Compound, Symmetry, System, Method, Remark, Result
Ru7Rh2Ni, P3m1, under biaxial strain of -1.5% in the (0001) plane, optB86b-vdW, -, computed bandgap 0.0 eV
Si2CN4, Aea2, -4.5% biaxial (010) strain at constant perpendicular cell length, DD-r²SCANH, -, computed bandgap 7.1 eV
Mn5Cr, Cmmm, -, SevenNet-0 (machine-learned potential), without LO-TO splitting, highest-frequency Γ mode without LO–TO splitting 255 cm-1
ZrTaNi4Te6, Pm, -, optB88-vdW, -, density of states within about 0.4 eV of the Fermi energy 0.729 states/eV per atom